At the DFT (PBEsol) level, MoPt5 (Cm) shows an average DOS within approximately ±0.2 eV of the Fermi level of 1.022 states/eV per atom.
According to WC, WMo3N4 (P-3m1) has an average DOS within approximately ±0.2 eV of the Fermi level of 0.352 states/eV per atom.
At the DFT (PBE) level, NbCrSi (P-62m) shows an average DOS within approximately ±0.2 eV of the Fermi level of 0.553 states/eV per atom.
At the DFT (PBE) level, 1T-PdTe2 (under biaxial strain of -2% in the (0001) plane) shows an average DOS within approximately ±0.2 eV of the Fermi level of 0.510 states/eV per atom and an avg. in-plane stress (+ = tension) of -2.296 GPa.
At the revPBE level, Fe6CoNi (Amm2) shows an average DOS within approximately ±0.2 eV of the Fermi level of 0.954 states/eV per atom, a spin polarization ratio near the Fermi energy of -35.87 % and a largest on-site spin moment of 2.575 μ_B.
According to DFT (PBEsol), ScPtAgGa (F-43m) has an average DOS within approximately ±0.2 eV of the Fermi level of 0.388 states/eV per atom and an average electron speed at the Fermi level of 6.122 10⁵ m/s.
At the DFT (PBEsol) level, Hf2V2Si3Ge (Pm) shows an average DOS within approximately ±0.2 eV of the Fermi level of 0.679 states/eV per atom.
At the AM05 level, CuAlSn (I4mm) shows an average DOS within approximately ±0.2 eV of the Fermi level of 0.368 states/eV per atom and an average electron speed at the Fermi level of 11.75 10⁵ m/s.
According to DFT (PBE), NiCu2Al3 (P4/mmm) has an average DOS within approximately ±0.2 eV of the Fermi level of 0.223 states/eV per atom.
At the r2SCAN meta-GGA level, HfTiMo2N4 (Pmm2) shows an average DOS within approximately ±0.2 eV of the Fermi level of 0.226 states/eV per atom.
According to PBEsol+SOC, Sn (Fm-3m) has an average DOS within approximately ±0.2 eV of the Fermi level of 0.534 states/eV per atom.
At the rVV10 level, TaZrTe4 (P2/m) (on the lattice of TaPtTe4) shows an average DOS within approximately ±0.2 eV of the Fermi level of 0.648 states/eV per atom.
At the DFT (PBEsol) level, MoNiSi (F-43m) shows an average DOS within approximately ±0.2 eV of the Fermi level of 1.100 states/eV per atom, an average electron speed at the Fermi level of 2.094 10⁵ m/s, a spin polarization ratio near the Fermi energy of 18.44 %, a Voigt–Reuss–Hill shear modulus of 45.43 GPa, a polycrystalline Young's modulus (Hill) of 126.6 GPa and an elastic constant C11 of 257.5 GPa.
According to PW91, TlInSSe (P4/mmm) has an average DOS within approximately ±0.2 eV of the Fermi level of 0.527 states/eV per atom and an average electron speed at the Fermi level of 6.887 10⁵ m/s.
At the DFT (PBEsol) level, TiTaNi2Si4 (P2/m) shows an average DOS within approximately ±0.2 eV of the Fermi level of 0.528 states/eV per atom.
At the DFT (PBEsol) level, Cd5S2Se3 (C2/m) (strained +6.75% in shear between [100] and [010]) (remark: doubtful) shows an average DOS within approximately ±0.2 eV of the Fermi level of 0.131 states/eV per atom.